DFT results

Formula & Case & Method & Remark & Result \\
\hline
combined attack of HF(aq) and H$_{3}$O⁺(aq) that cleaves the Si–N bond in silicon nitride modeled as the cluster Si(NHSiH$_{3}$)$_{2}$(NH$_{2}$)-NHSiH$_{3}$ & associative route in 1 M pre-associated etchant with 3 extra explicit solvent waters & LC-ωPBE-D3(BJ)/SMD//B3LYP-D4 & this method missed its lab check; probably overstates the barrier, as another protonated group would leave first; ωB97M-V's Si-N barriers are far below those from measured etch rates & ΔG‡(25 °C, largest rise from reactants or any earlier minimum) 34.6 kJ mol⁻¹; per-bond log10 TST rate (rate in s⁻¹) for 1 M preassociated etchant at T = 25 °C 6.7 \\
reaction of H$_{3}$PO$_{4}$ with SiF$_{3}$–OSi(OSiH$_{3}$)$_{3}$ (model compound for SiO$_{2}$) that cleaves the Si–O linkage in aqueous solution & 3 extra explicit H2O, [etchant] = 1 M, associative alternative to the lowest pathway found & ωB97M-V/SMD//B3LYP-D4 & this method missed its lab check & ΔG‡(25 °C, largest rise from reactants or any earlier minimum) 53.9 kJ mol⁻¹ \\
breaking of the Si-N bond by OH⁻(aq) in SiN_x modeled as the cluster Si(NH$_{2}$)$_{3}$-NHSi(NH$_{2}$)$_{3}$ & with 3 extra explicit water molecules and 1 M etchant, via an associative route & LC-ωPBE-D3(BJ)/SMD//B3LYP-D4 & this method missed its lab check; ωB97M-V's Si-N barriers are far below those from measured etch rates & ΔG‡(25 °C, largest rise from reactants or any earlier minimum) 77.6 kJ mol⁻¹; log10 k (Eyring, per bond, k in s⁻¹, 25 °C, 1 M etchant) -0.8 \\
Si(OH)$_{3}$-SnH$_{3}$ + H$_{2}$O$_{2}$ reaction in water (Si–Sn bond oxidation, cluster model of SiGeSn) & extra explicit H2O: 3, etchant: 1 mol/L, path: alternative to lowest found, mechanism: multistep oxidation & LC-ωPBE-D3(BJ)/SMD//B3LYP-D4 & this method missed its lab check & ΔG‡(25 °C, largest rise from reactants or any earlier minimum) 118.2 kJ mol⁻¹ \\
reaction in which peracetic acid oxidizes the Ge–Si bond of the SiGe model cluster Ge(SiH$_{3}$)F$_{2}$–SiH$_{3}$ in water & stepwise oxidation mechanism, 3 additional explicit waters, etchant concentration 1 mol/L & ωB97M-V/C-PCM//B3LYP-D4 & this method missed its lab check; ωB97M-V's barriers for Ge and SiGe are far above those from measured etch rates & ΔG‡(25 °C, largest rise from reactants or any earlier minimum) 74.1 kJ mol⁻¹; log10 k (Eyring, per bond, k in s⁻¹, 25 °C, 1 M etchant) -0.2 \\
Ga(OH)$_{2}$(H$_{2}$O)–AsH$_{2}$ + H$_{3}$O⁺(aq) (Ga–As acid hydrolysis, GaAs cluster model) & 1 M etchant, +4 explicit H2O, hydrolytic cleavage & ωB97M-V/C-PCM//B3LYP-D4 & this method missed its lab check; the metal has fewer neighbors than in many solids, so may react far more easily than its film; the metal may hold too few waters; ωB97M-V's barriers on metals are below measured ones & ΔG‡(25 °C, largest rise from reactants or any earlier minimum) 92.7 kJ mol⁻¹; log10 k (Eyring, per bond, k in s⁻¹, 25 °C, 1 M etchant) -3.5 \\
aqueous cleavage of the Si-Si bond of Si(AsH2)(SiH3)(OH)-SiH3 (a cluster model of silicon with arsenic) by water & direct mechanism in pure water, no adduct, 3 extra explicit H2O & ωB97M-V/SMD//B3LYP-D4 & this method missed its lab check & ΔG‡(25 °C, largest rise from reactants or any earlier minimum) 109.0 kJ mol⁻¹; log₁₀(k$_{TST}$/s⁻¹) per bond (pure H₂O, 25 °C) -6.3 \\
H$_{3}$PO$_{4}$-promoted Si–N hydrolysis of the silicon nitride model cluster Si(OH)$_{2}$F-NHSiH$_{3}$ in water & 3 extra explicit H2O, [etchant] = 1 M, associative alternative to the lowest pathway found & LC-ωPBE-D3(BJ)/SMD//B3LYP-D4 & this method missed its lab check; ωB97M-V's Si-N barriers are far below those from measured etch rates & ΔG‡(25 °C, largest rise from reactants or any earlier minimum) 53.4 kJ mol⁻¹ \\
reaction of HBr with Ga(OH)$_{2}$(H$_{2}$O)–OGa(OH)$_{2}$(H$_{2}$O) (model compound for Ga$_{2}$O$_{3}$) that cleaves the Ga–O linkage in aqueous solution & 3 additional explicit water molecules, 1 M preassociated etchant, incoming ligand binds to the metal first & PBE0-D3(BJ)/SMD//B3LYP-D4 & this method missed its lab check; the metal has fewer neighbors than in many solids, so may react far more easily than its film; the metal may hold too few waters; ωB97M-V's barriers on metals are below measured ones; forms with a further bridge, which can be much lower, were left out & ΔG‡(25 °C, largest rise from reactants or any earlier minimum) 38.6 kJ mol⁻¹; per-bond log10 TST rate (rate in s⁻¹) for 1 M preassociated etchant at T = 25 °C 6.0 \\
acid hydrolysis of the Si–C bond in the low-k organosilicate cluster model Si(OSiH$_{3}$)(OH)$_{2}$-CH$_{3}$ by aqueous H$_{3}$O⁺ & 3 additional explicit water molecules, 1 M etchant, direct pathway without an adduct, not the lowest path found & ωB97M-V/SMD//B3LYP-D4 & this method missed its lab check; probably too high, as the hydronium must stay beside the bond & ΔG‡(25 °C, largest rise from reactants or any earlier minimum) 189.4 kJ mol⁻¹ \\
aqueous oxidation of the Si-Si bond of Si(OH)-Si at a corner of a ten-atom cage cut from silicon and capped with H, as on a (111) face (a cluster model of silicon) by HO2⁻ & stepwise oxidation mechanism, 3 additional explicit waters, etchant concentration 1 mol/L & ωB97M-V/C-PCM//B3LYP-D4 & this method missed its lab check & ΔG‡(25 °C, largest rise from reactants or any earlier minimum) 40.1 kJ mol⁻¹; log10 k (Eyring, per bond, k in s⁻¹, 25 °C, 1 M etchant) 5.8 \\
the aqueous cleavage of the Si-O bond of Si-OH at a corner of the cage Si4O6, whose other corners bear H (a cluster model of SiO2) by HF with H3O⁺ & 3 further explicit waters, etchant at 1 mol/L, its parts already together, associative path & ωB97M-V/SMD//B3LYP-D4 & this method missed its lab check & ΔG‡(25 °C, largest rise from reactants or any earlier minimum) 50.2 kJ mol⁻¹; per-bond log10 TST rate (rate in s⁻¹) for 1 M preassociated etchant at T = 25 °C 4.0 \\
water attack on cluster-modeled GaAs (Ga(OH)$_{2}$(H$_{2}$O)-AsH$_{2}$) with Ga-As bond rupture in aqueous solution & neat H₂O, hydrolytic route, 3 added explicit H₂O & ωB97M-V/C-PCM//B3LYP-D4 & this method missed its lab check; rough, as its top isn't a saddle; the metal has fewer neighbors than in many solids, so may react far more easily than its film; the metal may hold too few waters; ωB97M-V's barriers on metals are below measured ones & ΔG‡(25 °C, largest rise from reactants or any earlier minimum) 103.4 kJ mol⁻¹; log₁₀(k$_{TST}$/s⁻¹) per bond (pure H₂O, 25 °C) -5.3 \\
oxidation reaction between H$_{2}$O$_{2}$(aq) and the silicon-germanium bond of Si(OSiH$_{3}$)$_{3}$-GeH$_{3}$ (cluster representation of SiGe with its native oxide on top) & stepwise oxidation mechanism, 3 additional explicit waters, etchant concentration 1 mol/L & PBE0-D3(BJ)/SMD//B3LYP-D4 & this method missed its lab check; ωB97M-V's barriers for Ge and SiGe are far above those from measured etch rates & ΔG‡(25 °C, largest rise from reactants or any earlier minimum) 104.9 kJ mol⁻¹; log10 k (Eyring, per bond, k in s⁻¹, 25 °C, 1 M etchant) -5.6 \\
the aqueous cleavage of the Si-N bond of Si(NH2)(OH)2-NHSiH3 (a cluster model of silicon nitride) by water (helped by H3PO4) & 3 further explicit waters, etchant at 1 mol/L, associative path & r2SCAN-D4/SMD//B3LYP-D4 & this method missed its lab check; probably overstates the barrier, as another protonated group would leave first; ωB97M-V's Si-N barriers are far below those from measured etch rates & effective activation Gibbs energy at 25 °C (maximum rise above the lowest preceding minimum, reactants and off-path minima included) 43.9 kJ mol⁻¹; log10 k (Eyring, per bond, k in s⁻¹, 25 °C, 1 M etchant) 5.1 \\
aqueous cleavage of the Si-O bond of Si(OSi(OH)3)(OH)2-OSi(OH)3 (a cluster model of SiO2) by OH⁻ & with 3 extra explicit water molecules and 1 M etchant, via an associative route & ωB97M-V/C-PCM//B3LYP-D4 & this method missed its lab check & ΔG‡(25 °C, largest rise from reactants or any earlier minimum) 49.4 kJ mol⁻¹; log10 k (Eyring, per bond, k in s⁻¹, 25 °C, 1 M etchant) 4.1 \\
reaction of PO(OH)$_{2}$-OPO(OH)$_{2}$ (phosphosilicate glass model cluster) with OH⁻ in water to break the P–O bond & 3 additional explicit water molecules, 1 M etchant, direct pathway without an adduct, not the lowest path found & ωB97M-V/SMD//B3LYP-D4 & this method missed its lab check & ΔG‡(25 °C, largest rise from reactants or any earlier minimum) 111.9 kJ mol⁻¹ \\
the aqueous cleavage of the Si-N bond of Si(NH2)2F-NHSiH3 (a cluster model of silicon nitride) by HF2⁻ with NH4⁺ & 3 further explicit waters, etchant at 1 mol/L, its parts already together, associative path & r2SCAN-D4/SMD//B3LYP-D4 & this method missed its lab check; probably overstates the barrier, as another protonated group would leave first; another path, with a much lower barrier, may be taken instead; ωB97M-V's Si-N barriers are far below those from measured etch rates & ΔG‡(25 °C, largest rise from reactants or any earlier minimum) 57.9 kJ mol⁻¹; per-bond log10 TST rate (rate in s⁻¹) for 1 M preassociated etchant at T = 25 °C 2.7 \\
HF/HCl-induced Si–O scission in Si(OH)$_{2}$F-OSiH$_{3}$ (a cluster mimicking SiO$_{2}$) in aqueous medium & associative route in 1 M pre-associated etchant with 3 extra explicit solvent waters & ωB97M-V/SMD//B3LYP-D4 & this method missed its lab check & ΔG‡(25 °C, largest rise from reactants or any earlier minimum) 44.6 kJ mol⁻¹; per-bond log10 TST rate (rate in s⁻¹) for 1 M preassociated etchant at T = 25 °C 5.0 \\
TaO(OH)$_{2}$–OTaO(OH)$_{2}$ + H$_{3}$O⁺(aq) (Ta–O acid hydrolysis, Ta$_{2}$O$_{5}$ cluster model) & 1 M etchant, +3 explicit H2O, hydrolytic cleavage & ωB97M-V/SMD//B3LYP-D4 & this method missed its lab check; the metal has fewer neighbors than in many solids, so may react far more easily than its film; the metal may hold too few waters; ωB97M-V's barriers on metals are below measured ones; forms with a further bridge, which can be much lower, were left out & ΔG‡(25 °C, largest rise from reactants or any earlier minimum) 77.8 kJ mol⁻¹; log10 k (Eyring, per bond, k in s⁻¹, 25 °C, 1 M etchant) -0.8 \\
the aqueous oxidation of the Si-H bond of Si(OSiH3)(SiH3)(OH)-H (a cluster model of silicon with oxygen) by peracetic acid & 3 further explicit waters, etchant at 1 mol/L, multistep oxidation & ωB97M-V/SMD//B3LYP-D4 & this method missed its lab check & ΔG‡(25 °C, largest rise from reactants or any earlier minimum) 96.3 kJ mol⁻¹; log10 k (Eyring, per bond, k in s⁻¹, 25 °C, 1 M etchant) -4.1; per-bond log_10(k$_{TST}$/L mol⁻¹ s⁻¹) at 25 °C in the dilute limit -4.1 \\
Ge–Ge bond scission in the Ge model cluster GeH$_{2}$(GeH$_{3}$)–GeH$_{3}$ by F⁻(aq) & extra explicit H2O: 3, etchant: 1 mol/L, pathway: direct, no adduct & r2SCAN-D4/SMD//B3LYP-D4 & this method missed its lab check; ωB97M-V's barriers for Ge and SiGe are far above those from measured etch rates & ΔG‡(25 °C, largest rise from reactants or any earlier minimum) 148.2 kJ mol⁻¹; log10 k (Eyring, per bond, k in s⁻¹, 25 °C, 1 M etchant) -13.2 \\
Sn(OH)$_{3}$–OSn(OH)$_{3}$ + H$_{3}$O⁺(aq) (Sn–O acid hydrolysis, SnO$_{2}$ cluster model) & 1 M etchant, +2 explicit H2O, hydrolytic cleavage & LC-ωPBE-D3(BJ)/SMD//B3LYP-D4 & this method missed its lab check; the metal has fewer neighbors than in many solids, so may react far more easily than its film; the metal may hold too few waters; ωB97M-V's barriers on metals are below measured ones; forms with a further bridge, which can be much lower, were left out & ΔG‡(25 °C, largest rise from reactants or any earlier minimum) 55.6 kJ mol⁻¹; log10 k (Eyring, per bond, k in s⁻¹, 25 °C, 1 M etchant) 3.0 \\
aqueous cleavage of the Al-O bond of Al(OH)2(H2O)-OAl(OH)2(H2O) (a cluster model of Al2O3) by oxalic acid & 3 additional explicit waters, etchant concentration 1 mol/L, via initial coordination of the entering group to the metal & ωB97M-V/C-PCM//B3LYP-D4 & this method missed its lab check; the metal has fewer neighbors than in many solids, so may react far more easily than its film; the metal may hold too few waters; ωB97M-V's barriers on metals are below measured ones; forms with a further bridge, which can be much lower, were left out & ΔG‡(25 °C, largest rise from reactants or any earlier minimum) 85.4 kJ mol⁻¹; log10 k (Eyring, per bond, k in s⁻¹, 25 °C, 1 M etchant) -2.2 \\
the aqueous cleavage of the Si-N bond of Si(NH2)2F-NHSiH3 (a cluster model of silicon nitride) by HF with acetic acid & 3 further explicit waters, etchant at 1 mol/L, its parts already together, associative path & LC-ωPBE-D3(BJ)/SMD//B3LYP-D4 & this method missed its lab check; probably overstates the barrier, as another protonated group would leave first; ωB97M-V's Si-N barriers are far below those from measured etch rates & effective activation Gibbs energy at 25 °C (maximum rise above the lowest preceding minimum, reactants and off-path minima included) 53.2 kJ mol⁻¹; per-bond log10 TST rate (rate in s⁻¹) for 1 M preassociated etchant at T = 25 °C 3.5 \\
aqueous cleavage of the Si-Si bond of SiH2-SiH2 in the ring SiH2(SiH2)3 (a cluster model of amorphous silicon) by F⁻ & with 3 extra explicit water molecules and 1 M etchant, via an associative route & DLPNO-CCSD(T)/CBS//B3LYP-D4 plus ωB97M-V/SMD solvation & this method missed its lab check & ΔG‡(25 °C, largest rise from reactants or any earlier minimum) 60.3 kJ mol⁻¹; log10 k (Eyring, per bond, k in s⁻¹, 25 °C, 1 M etchant) 2.2 \\
rupture of the Si–Si bond in Si(OH)$_{3}$-SiH$_{3}$ (a cluster representing silicon) by hydrolysis in aqueous medium with H$_{3}$PO$_{4}$ as promoter & with 3 extra explicit water molecules and 1 M etchant, via an associative route & r2SCAN-D4/SMD//B3LYP-D4 & this method missed its lab check & ΔG‡(25 °C, largest rise from reactants or any earlier minimum) 95.1 kJ mol⁻¹; log10 k (Eyring, per bond, k in s⁻¹, 25 °C, 1 M etchant) -3.9 \\
Si-Si bond cleavage by aqueous OH⁻ in the Si(OSiH$_{3}$)$_{2}$(SiH$_{3}$)-SiH$_{3}$ cluster model of silicon beneath its native oxide & with 3 extra explicit water molecules and 1 M etchant, via an associative route & ωB97M-V/SMD//B3LYP-D4 & this method missed its lab check; rough, as its top isn't a saddle & ΔG‡(25 °C, largest rise from reactants or any earlier minimum) 36.1 kJ mol⁻¹; log10 k (Eyring, per bond, k in s⁻¹, 25 °C, 1 M etchant) 6.5 \\
the aqueous cleavage of the Ge-Ge bond of GeH2(OH)-GeH3 (a cluster model of germanium) by HF2⁻ & 3 further explicit waters, etchant at 1 mol/L, direct path with no adduct & r2SCAN-D4/SMD//B3LYP-D4 & this method missed its lab check; the vibrations don't confirm a saddle; ωB97M-V's barriers for Ge and SiGe are far above those from measured etch rates & ΔG‡(25 °C, largest rise from reactants or any earlier minimum) 119.2 kJ mol⁻¹; log10 k (Eyring, per bond, k in s⁻¹, 25 °C, 1 M etchant) -8.1 \\
the aqueous cleavage of the Ge-O bond of Ge(OH)3-OSi(OH)3 (a cluster model of SiGe's oxide) by H2O2 (keeping its O-O bond) & 3 further explicit waters, etchant at 1 mol/L, associative path & ωB97M-V/C-PCM//B3LYP-D4 & this method missed its lab check & ΔG‡(25 °C, largest rise from reactants or any earlier minimum) 51.6 kJ mol⁻¹; log10 k (Eyring, per bond, k in s⁻¹, 25 °C, 1 M etchant) 3.7 \\
Ge(GeH$_{3}$)$_{2}$(OH)-SiH$_{3}$ + H$_{2}$O$_{2}$ reaction in water (Ge–Si bond oxidation, cluster model of SiGe) & stepwise oxidation mechanism, 3 additional explicit waters, etchant concentration 1 mol/L & ωB97M-V/C-PCM//B3LYP-D4 & this method missed its lab check; ωB97M-V's barriers for Ge and SiGe are far above those from measured etch rates & ΔG‡(25 °C, largest rise from reactants or any earlier minimum) 92.8 kJ mol⁻¹; log10 k (Eyring, per bond, k in s⁻¹, 25 °C, 1 M etchant) -3.5 \\
aqueous cleavage of the Si-N bond of Si(OH)2-NH in the ring Si(OH)2NH(SiH2NH)2 (a cluster model of silicon nitride) by HF with H3O⁺ & associative route in 1 M pre-associated etchant with 3 extra explicit solvent waters & PBE0-D3(BJ)/SMD//B3LYP-D4 & this method missed its lab check; ωB97M-V's Si-N barriers are far below those from measured etch rates & ΔG‡(25 °C, largest rise from reactants or any earlier minimum) 25.2 kJ mol⁻¹; per-bond log10 TST rate (rate in s⁻¹) for 1 M preassociated etchant at T = 25 °C 8.4 \\